Calculated properties

An In atom (bonded to 6 O; 3.31 Å from the defect) at an O vacancy (charge 0; the missing O was bonded to 1 In, 1 Ga and 1 Zn; nearest metals In at 1.8 Å, Ga at 2.5 Å, Zn at 2.6 Å, Zn at 2.7 Å and In at 3.3 Å) in a-In–Ga–Zn–O with cation ratio In:Ga:Zn = 3:2:1 was studied in HSE06 on r2SCAN geometries (remark: such values missed their lab check, which had only other elements; a learned potential made the glass; it may ionize in a larger cell; the sign means little, as η is near 1), where its ¹¹⁵In nuclear quadrupole coupling constant (C_Q) equals 188 MHz.
An In atom (bonded to 6 O; 3.48 Å from the defect) at an O vacancy (charge +2; the missing O was bonded to 2 In and 1 Ga; nearest metals Ga at 2.1 Å, In at 2.4 Å, In at 2.4 Å, Zn at 2.9 Å and In at 3.5 Å) in a-In–Ga–Zn–O with cation ratio In:Ga:Zn = 10:1:1 was studied in r²SCAN (remark: such values missed their lab check, which had only other elements; a learned potential made the glass), where its ¹¹⁵In nuclear quadrupole coupling constant (C_Q) equals -141 MHz and its asymmetry parameter η of the electric field gradient tensor equals 0.88.
An In atom (bonded to 6 O; 3.84 Å from the defect) at an O vacancy holding two H (charge 0; as two H on metals; the missing O was bonded to 3 In and 1 Zn; nearest metals In at 2.0 Å, In at 2.1 Å, In at 2.4 Å, Zn at 2.7 Å and In at 3.3 Å) in amorphous In-Zn oxide (In:Zn = 2:1) was studied in r²SCAN (remark: such values missed their lab check, which had only other elements; a learned potential made the glass), where its ¹¹⁵In nuclear quadrupole coupling constant (C_Q) equals 320 MHz and its asymmetry parameter η of the electric field gradient tensor equals 0.80.
Within HSE06 on r2SCAN geometries, an In atom (bonded to 5 O at 2.05 to 2.28 Å) in amorphous InGaO_x (In/Ga = 1/2) (defect-free quenched configuration #3) (remark: such values missed their lab check, which had only other elements; a learned potential made the glass) is found to have a ¹¹⁵In nuclear quadrupole coupling constant (C_Q) of -302 MHz.
Within LAK on r2SCAN geometries, an In atom (bonded to 6 O; 3.64 Å from the defect) at an O vacancy with one H 3.1 Å away (charge -1; as H on metal; the missing O was bonded to 1 In, 2 Ga and 1 Zn; the metals nearest to the vacant site are Zn at 1.6 Å, In at 2.0 Å, Ga at 2.3 Å, In at 3.2 Å and Ga at 3.4 Å) in amorphous InGaZnO4 of low density (5.24 g/cm³) (remark: such values missed their lab check, which had only other elements; a learned potential made the glass; it may ionize in a larger cell; metals trap two of the electrons, and in HSE06 such forms are almost never as stable as charge +1) is found to have a ¹¹⁵In nuclear quadrupole coupling constant (C_Q) of 266 MHz.
An In atom (neighbours O at 2.12, 2.17, 2.19, 2.21 and 2.40 Å; H at 1.91 Å; nearest metal In at 3.12 Å; 1.91 Å from the defect) at an O vacancy holding two H (charge 0; as two H on metals; the missing O was bonded to 3 In and 1 Zn; nearest metals In at 2.1 Å, In at 2.1 Å, Zn at 2.3 Å, In at 2.5 Å and Zn at 2.9 Å) in a-In–Ga–Zn–O with cation ratio In:Ga:Zn = 3:1:1 was studied in LAK on r2SCAN geometries (remark: such values missed their lab check, which had only other elements; a learned potential made the glass), where its ¹¹⁵In nuclear quadrupole coupling constant (C_Q) equals 124 MHz and its asymmetry parameter η of the electric field gradient tensor equals 0.78.
An In atom (bonded to 6 O at 2.11 to 2.29 Å) in a-In–Ga–Zn–O with cation ratio In:Ga:Zn = 2:1:1 (defect-free quenched configuration #8) was studied in HSE06 on r2SCAN geometries (remark: such values missed their lab check, which had only other elements; a learned potential made the glass), where its ¹¹⁵In nuclear quadrupole coupling constant (C_Q) equals 254 MHz.
An In atom (bonded to 6 O at 2.09 to 2.54 Å) (the lower in coupling of 2 such) in non-crystalline In2O3 (defect-free quenched configuration #5) was studied in r²SCAN (remark: such values missed their lab check, which had only other elements; a learned potential made the glass), where its ¹¹⁵In nuclear quadrupole coupling constant (C_Q) equals 165 MHz and its asymmetry parameter η of the electric field gradient tensor equals 0.70.
Within HSE06 on r2SCAN geometries, an In atom (bonded to 6 O; to 5 O without the defect; 3.81 Å from the defect) at an O vacancy with one H 3.6 Å away (charge -1; as H on metal; the missing O was bonded to 1 In, 2 Ga and 1 Zn; the metals nearest to the vacant site are Ga at 1.3 Å, In at 1.7 Å, Zn at 2.7 Å, Ga at 3.1 Å and Zn at 3.3 Å) in a-In–Ga–Zn–O with cation ratio In:Ga:Zn = 2:1:3 (remark: such values missed their lab check, which had only other elements; a learned potential made the glass; metals trap two of the electrons, and in HSE06 such forms are almost never as stable as charge +1) is found to have a ¹¹⁵In nuclear quadrupole coupling constant (C_Q) of 180 MHz.
Within LAK on r2SCAN geometries, an In atom (bonded to 6 O; 3.02 Å from the defect) at interstitial H (charge -1; as H on metal; nearest metals In at 1.8 Å, In at 1.9 Å, In at 2.9 Å, In at 3.0 Å and Ga at 3.7 Å) in amorphous InGaO_x (In/Ga = 2/1) (remark: such values missed their lab check, which had only other elements; a learned potential made the glass; usually not the lowest form at this charge) is found to have a ¹¹⁵In nuclear quadrupole coupling constant (C_Q) of 172 MHz.
Within LAK on r2SCAN geometries, an In atom (bonded to 4 O; to 5 O without the defect; 3.39 Å from the defect) at an O vacancy (charge +2; the missing O was bonded to 2 In and 1 Zn; nearest metals Zn at 2.1 Å, In at 2.5 Å, In at 2.5 Å, Zn at 2.6 Å and In at 3.4 Å) in amorphous InZnO_x (In/Zn = 5/1) (remark: such values missed their lab check, which had only other elements; a learned potential made the glass; the sign means little, as η is near 1) is found to have a ¹¹⁵In nuclear quadrupole coupling constant (C_Q) of 152 MHz.
An In atom (bonded to 6 O at 2.13 to 2.47 Å) in amorphous In-Zn oxide (In:Zn = 1:2) (defect-free, quenched sample 7) was studied in HSE06 on r2SCAN geometries (remark: such values missed their lab check, which had only other elements; a learned potential made the glass), where its ¹¹⁵In nuclear quadrupole coupling constant (C_Q) equals 246 MHz.